Computed values

amorphous InGaZnO₄ surface with 6.9 OH groups per nm², band of the bend of OH bonded to Ga and In (one mode per cell) at the reacting site before the step O-H* + TiCl4 → O-TiCl3* + HCl, simulation cell of 1.2 nm² | rev-vdW-DF2 (remark: not checked against measurements; one small patch, and a learned potential made the glass) | IR intensity per cell from the dynamic dipole normal to the surface: 6.6 km/mol